DFT results

## monoclinic hafnium dioxide in P2_1/c, Ba replacing Hf neighboring Cu at an interstitial site, charge +1, spin 1, about C1 symmetry, nucleus: O with 2 Hf at 2.01 to 2.05 Å, 1 O at 2.04 Å and 1 Ba at 2.44 Å, 3.82 Å from the atom with the most spin
HSE06 results
smallest-magnitude principal value of the ¹⁷O hyperfine tensor: 5.45 MHz
¹⁷O principal hyperfine coupling constant (middle by magnitude): 6.14 MHz
principal component of A(¹⁷O) with the largest absolute value: -108 MHz
core-polarisation term of the isotropic ¹⁷O HFCC: 32.5 MHz

## sapphire (aluminium oxide), Tc replacing Al, charge -1, spin 1/2, about C3 symmetry, nucleus: O with 3 Al at 1.81 to 1.98 Å and 1 Tc at 2.10 Å, 2.1 Å from the atom with the most spin, mean of 3 alike
HSE06 results
smallest-magnitude principal value of the ¹⁷O hyperfine tensor: 2.59 MHz
¹⁷O principal hyperfine coupling constant (middle by magnitude): 3.22 MHz
principal component of A(¹⁷O) with the largest absolute value: -6.99 MHz
core-polarisation term of the isotropic ¹⁷O HFCC: 1.54 MHz

## monoclinic zirconium oxide in P2_1/c, Bi replacing Zr, charge 0, spin 1/2, about C1 symmetry, nucleus: O with 2 Zr at 2.05 to 2.14 Å and 1 Bi at 2.13 Å, 2.13 Å from the atom with the most spin
HSE06 results
remark: this charge is never the stable one
smallest-magnitude principal value of the ¹⁷O hyperfine tensor: -28.3 MHz
¹⁷O principal hyperfine coupling constant (middle by magnitude): -28.5 MHz
principal component of A(¹⁷O) with the largest absolute value: -83.5 MHz
core-polarisation term of the isotropic ¹⁷O HFCC: 15.1 MHz